Sn3Ge4C3 (space group Cm, No. 8) / RPBE / D(E) averaged from about 0.4 eV below to about 0.4 eV above EF 0.185 states/eV per atom
NbW2MoSe8 (space group Pmm2), neutral Se-on-W antisite (site 1 of 2), 24-atom cell / LDA / D(E) averaged from about 0.4 eV below to about 0.4 eV above EF 0.247 states/eV per atom
orthorhombic PtSi (space group Pnma), Ga substituting for Si, 25% Ga / GGA-PBE / D(E) averaged from about 0.4 eV below to about 0.4 eV above EF 0.226 states/eV per atom
intermetallic SrCa5 (space group C2/m, No. 12) / GGA-PBE / D(E) averaged from about 0.4 eV below to about 0.4 eV above EF 1.218 states/eV per atom
iridium cobalt nickel silicide (IrCo2NiSi4) (space group Pm, No. 6), Fe-on-Co substitution (site 1 of 2), substitution level 1/8 / r²SCAN / D(E) averaged from about 0.4 eV below to about 0.4 eV above EF 0.374 states/eV per atom
pyrite-type PdSe2, Au-on-Pd substitution, substitution level 1/8 / optB88-vdW / D(E) averaged from about 0.4 eV below to about 0.4 eV above EF 0.593 states/eV per atom
Si3CGe2 (space group I-4m2, No. 119), neutral C vacancy, 30-site supercell / GGA-PBEsol / D(E) averaged from about 0.4 eV below to about 0.4 eV above EF 0.218 states/eV per atom
zirconium titanium nitride (ZrTi5N6) (space group P-3m1, No. 164), neutral N vacancy (site 2 of 3), 48-site supercell / GGA-PBEsol / D(E) averaged from about 0.4 eV below to about 0.4 eV above EF 0.393 states/eV per atom
WGeSi (space group I4mm, No. 107), neutral Si on the Ge site, 27-site supercell / AM05 / D(E) averaged from about 0.4 eV below to about 0.4 eV above EF 0.187 states/eV per atom
tantalum niobium tungsten carbide (Ta2NbWC4) (space group P3m1, No. 156) / GGA-PBE / D(E) averaged from about 0.4 eV below to about 0.4 eV above EF 0.252 states/eV per atom
cubic V3Si, Zn-on-Si substitution, 12.5% Zn-doped / GGA-PBE (remark: doubtful) / D(E) averaged from about 0.4 eV below to about 0.4 eV above EF 1.211 states/eV per atom
intermetallic Mo2Ag2Cu (space group I4mm, No. 107) / r²SCAN / D(E) averaged from about 0.4 eV below to about 0.4 eV above EF 0.681 states/eV per atom